Computed values

| Formula | System | Functional | Remark | Highest occupied molecular orbital (HOMO) energy with respect to the vacuum on the atom's side of the sheet [eV] | LUMO level, with the atom-side vacuum level as zero [eV] |
|---|---|---|---|---|---|
| one Sc atom on free-standing monolayer 1H-MoTe2 with one Te vacancy in the upper face | where it lands from above, in a periodic sheet of 62 atoms | r²SCAN+rVV10 | - | -4.58 | -4.07 |
| one Cd atom on free-standing monolayer GaS with one S vacancy in the upper face | where it lands from above, in a periodic sheet of 63 atoms | HSE06+rVV10 on r²SCAN+rVV10 geometries | - | -5.79 | -3.88 |
| one Na atom on free-standing monolayer 1H-MoS2 with one S vacancy in the upper face, at 6% biaxial tension | where it lands from above, in a periodic sheet of 80 atoms | r²SCAN+rVV10 | - | -5.33 | -4.87 |
| one V atom on free-standing monolayer 1H-MoSe2 with one Mo vacancy | where it lands, in a periodic sheet of 80 atoms | r²SCAN+rVV10 | - | -5.03 | -4.69 |
| Pb single atom + 2 V_Se (adjacent, both top layer) in free-standing 1H-WSe2 monolayer | as adsorbed, incident from above, supercell with 79 atoms in the sheet | r²SCAN+rVV10 | - | -4.87 | -4.38 |
| single V atom on S-deficient freestanding monolayer 1T-PtS2, with a closest pair of S atoms removed from the top and bottom surfaces | adatom binding site, substrate supercell of 46 atoms | r²SCAN+rVV10 | - | -5.96 | -4.87 |
| isolated In atom on suspended defect-free single-layer 2H-WSe2, strained 2% biaxially in tension | adatom binding site, substrate supercell of 81 atoms | HSE06+rVV10 on r²SCAN+rVV10 geometries | the spin state depends on the k-mesh | -3.75 | -3.49 |
| single Ca atom on Se-deficient freestanding monolayer 1T-HfSe2, with a closest pair of Se atoms removed from the top and bottom surfaces | adatom binding site, substrate supercell of 46 atoms | HSE06+rVV10 on r²SCAN+rVV10 geometries | the spin state depends on the k-mesh | -4.19 | -3.91 |